Simulation summary

NbMoGaC (space group P63mc, no. 186), spin-orbit: if heavy; anisotropic Eliashberg theory in r²SCAN; superconducting temperature by anisotropic Eliashberg theory in r2SCAN, with any correction for spin-orbit coupling: 9.6 K
YZr2Ru3 (space group P4/mmm); anisotropic Eliashberg theory in r²SCAN; superconducting temperature by anisotropic Eliashberg theory in r2SCAN, with any correction for spin-orbit coupling: 0.0 K
TiZnGa2 (space group P4/mmm, no. 123); anisotropic Eliashberg theory in r²SCAN; superconducting temperature by anisotropic Eliashberg theory in r2SCAN, with any correction for spin-orbit coupling: 0.0 K
YZr4Ru5 (space group P4/mmm, no. 123); anisotropic Eliashberg theory in r²SCAN; superconducting temperature by anisotropic Eliashberg theory in r2SCAN, with any correction for spin-orbit coupling: 0.0 K